{"formula": "Al3Ag2Sr", "sg": "No. 191", "case": "same cell size and shape as SrPd2Al3", "xc": "PBEsol+SOC", "density of states within about 0.2 eV of the Fermi level [states/eV per atom]": 0.289}
{"formula": "Hf5CN4", "sg": "No. 87", "case": "6 GPa", "xc": "optB88-vdW", "density of states within about 0.2 eV of the Fermi level [states/eV per atom]": 0.264}
{"formula": "Ir3Mg", "sg": "No. 44", "xc": "LDA", "density of states within about 0.2 eV of the Fermi level [states/eV per atom]": 0.456, "mean Fermi velocity [10⁵ m/s]": 5.704}
{"formula": "Ni2LaCaSi4", "sg": "No. 38", "xc": "HSE", "density of states within about 0.2 eV of the Fermi level [states/eV per atom]": 0.312}
{"formula": "CuTa3", "sg": "No. 123", "xc": "LDA", "density of states within about 0.2 eV of the Fermi level [states/eV per atom]": 0.972, "mean Fermi velocity [10⁵ m/s]": 3.492}
{"formula": "WMoGe2Si2", "sg": "No. 65", "xc": "r²SCAN", "density of states within about 0.2 eV of the Fermi level [states/eV per atom]": 0.097, "Drude plasma energy (mean over directions) [eV]": 2.388, "resistivity times mean free path, ρλ (mean over directions) [10⁻¹⁶ Ω m²]": 58.12}
{"formula": "ZnCu4Hf", "sg": "No. 216", "xc": "MS-B86bl", "density of states within about 0.2 eV of the Fermi level [states/eV per atom]": 0.184}
{"formula": "Hf4In2CO", "sg": "P-3m1", "case": "on the lattice of Ti4In2CO", "xc": "r²SCAN", "density of states within about 0.2 eV of the Fermi level [states/eV per atom]": 0.386}
{"formula": "GaAuSrBa", "sg": "No. 160", "case": "same cell size and shape as BaSrIrGa", "xc": "r²SCAN", "density of states within about 0.2 eV of the Fermi level [states/eV per atom]": 0.836, "mean Fermi velocity [10⁵ m/s]": 2.983, "Drude plasma energy (mean over directions) [eV]": 2.668, "Drude plasma energy (in the basal plane) [eV]": 3.156, "resistivity times mean free path, ρλ (mean over directions) [10⁻¹⁶ Ω m²]": 29.51, "resistivity times mean free path, ρλ (in the basal plane) [10⁻¹⁶ Ω m²]": 22.63}
{"formula": "TlAuMg4", "sg": "No. 97", "xc": "LDA", "density of states within about 0.2 eV of the Fermi level [states/eV per atom]": 0.345}
{"formula": "ScMgSe2", "sg": "No. 123", "xc": "MS1", "density of states within about 0.2 eV of the Fermi level [states/eV per atom]": 0.398, "mean Fermi velocity [10⁵ m/s]": 6.039}
{"formula": "Heusler GaNi2Hf", "xc": "HSEsol", "density of states within about 0.2 eV of the Fermi level [states/eV per atom]": 0.508, "mean Fermi velocity [10⁵ m/s]": 4.412}
{"formula": "AlCuAu4", "sg": "No. 65", "xc": "SCAN+rVV10", "density of states within about 0.2 eV of the Fermi level [states/eV per atom]": 0.298}
{"formula": "Al3Cu2Ru", "sg": "No. 123", "xc": "r²SCAN+rVV10+SOC", "density of states within about 0.2 eV of the Fermi level [states/eV per atom]": 0.177}
{"formula": "CoLi2Sr2O2S2", "sg": "No. 139", "case": "+1.5% strain along the [001] axis, no transverse cell relaxation", "xc": "GGA-PBEsol", "density of states within about 0.2 eV of the Fermi level [states/eV per atom]": 0.285, "spin polarisation near the Fermi level [%]": -69.27, "largest spin moment on one atom [μB]": 1.629, "energy relative to the unstrained cell [meV/atom]": 1.028, "uniaxial stress, positive in tension [GPa]": 1.473}
{"formula": "1T-PtSe2", "sg": "P-3m1", "case": "+1% uniaxial strain along [11-20]", "xc": "LDA", "remark": "doubtful: it relaxed to a cell whose proportions differ from the given one's by over 8%", "density of states within about 0.2 eV of the Fermi level [states/eV per atom]": 0.276, "mean Fermi velocity [10⁵ m/s]": 4.757, "energy relative to the unstrained cell [meV/atom]": 0.880, "uniaxial stress, positive in tension [GPa]": 1.474}
{"formula": "WC-type niobium nitride", "case": "sheared by +3% between the [11-20] and [1-100] axes", "xc": "GGA-PBEsol", "density of states within about 0.2 eV of the Fermi level [states/eV per atom]": 0.116, "resistivity times mean free path, ρλ (mean over directions) [10⁻¹⁶ Ω m²]": 58.76, "energy relative to the unstrained cell [meV/atom]": 5.658, "shear stress [GPa]": 5.717}
{"formula": "ZnCaGe", "sg": "No. 186", "case": "0.5 GPa", "xc": "LDA", "density of states within about 0.2 eV of the Fermi level [states/eV per atom]": 0.093}
{"formula": "Rh2CuAl3", "sg": "P-3m1", "xc": "LDA", "density of states within about 0.2 eV of the Fermi level [states/eV per atom]": 0.454}
{"formula": "Ta2CB", "sg": "P-6m2", "xc": "HSE", "density of states within about 0.2 eV of the Fermi level [states/eV per atom]": 0.207, "mean Fermi velocity [10⁵ m/s]": 6.895}
{"formula": "WTi2HfN4", "sg": "No. 25", "xc": "HSEsol", "density of states within about 0.2 eV of the Fermi level [states/eV per atom]": 0.279}
{"formula": "InMn2P2", "sg": "No. 65", "xc": "AM05", "remark": "not the ground state", "density of states within about 0.2 eV of the Fermi level [states/eV per atom]": 0.731, "spin polarisation near the Fermi level [%]": -17.89, "largest spin moment on one atom [μB]": 1.346}
{"formula": "Cu2Al", "sg": "Fm-3m", "xc": "optB88-vdW", "density of states within about 0.2 eV of the Fermi level [states/eV per atom]": 0.392, "mean Fermi velocity [10⁵ m/s]": 10.98}
{"formula": "AlCuNi2", "sg": "No. 225", "xc": "MS-B86bl", "density of states within about 0.2 eV of the Fermi level [states/eV per atom]": 0.580, "mean Fermi velocity [10⁵ m/s]": 4.617, "energy relative to the P4/mmm structure [meV/atom]": 34.34}
{"formula": "SrNiSn2Si", "sg": "I4mm", "xc": "HSE12s", "density of states within about 0.2 eV of the Fermi level [states/eV per atom]": 0.253}
{"formula": "C54 titanium disilicide", "case": "(010)-plane biaxial strain: +1%", "xc": "LDA", "density of states within about 0.2 eV of the Fermi level [states/eV per atom]": 0.372, "energy relative to the unstrained cell [meV/atom]": 3.813, "mean in-plane stress, positive in tension [GPa]": 4.514}
{"formula": "Cu3Ni", "sg": "Pm-3m", "case": "on the lattice of Cu3Al", "xc": "rMS-RPBEl", "density of states within about 0.2 eV of the Fermi level [states/eV per atom]": 0.642, "mean Fermi velocity [10⁵ m/s]": 3.708, "largest spin moment on one atom [μB]": 0.000}
{"formula": "Zn2NiSc3", "sg": "No. 123", "xc": "GGA-PBEsol", "density of states within about 0.2 eV of the Fermi level [states/eV per atom]": 0.776, "shear modulus (Hill average) [GPa]": 43.09, "Young's modulus (Hill average) [GPa]": 112.0, "elastic constant C11 [GPa]": 132.2, "elastic constant C12 [GPa]": 78.21, "elastic constant C13 [GPa]": 75.06}
{"formula": "Al3RhIr2Zr3", "sg": "No. 189", "xc": "LDA", "density of states within about 0.2 eV of the Fermi level [states/eV per atom]": 0.547}
{"formula": "CuVO3", "sg": "Cmcm", "xc": "SOGGA", "density of states within about 0.2 eV of the Fermi level [states/eV per atom]": 0.309}
{"formula": "In4N2PAs", "sg": "No. 156", "xc": "r²SCAN", "density of states within about 0.2 eV of the Fermi level [states/eV per atom]": 0.088}
{"formula": "BaCrF6", "sg": "R-3m", "xc": "LDA", "density of states within about 0.2 eV of the Fermi level [states/eV per atom]": 0.922, "spin polarisation near the Fermi level [%]": 100, "largest spin moment on one atom [μB]": 1.857}